With DD-PBE0 on HSE06 geometries, we obtain for Hg on Ga's site in wurtzite GaN (space group P63mc) (charge +1, spin 1, about Cs symmetry, nucleus: Ga with 4 N at 1.93 to 1.97 Å, 1.97 Å from the atom with the most spin) (remark: the isotropic part lacks core polarization) a ⁶⁹Ga isotropic hyperfine coupling of -37.3 MHz and an axial hyperfine coupling constant b of ⁶⁹Ga (with A∥ = a + 2b) of 1.03 MHz. Calculations on the complex formed by a Be dopant on a Ga site and a Sn dopant on a Ga site in monoclinic Ga2O3 (charge +1, spin 1/2, on the Ga site with 4 O at a mean 1.84 Å and the Ga site with 6 O at a mean 2.00 Å, about Cs symmetry, nucleus: Ga with 6 O at 1.94 to 2.09 Å, 4.18 Å from the atom with the most spin, mean of 2 alike) with DD-PBE0 on HSE06 geometries (remark: the isotropic part lacks core polarization) yield a ⁶⁹Ga isotropic hyperfine coupling of -3.09 MHz and an axial hyperfine coupling constant b of ⁶⁹Ga (with A∥ = a + 2b) of 0.22 MHz.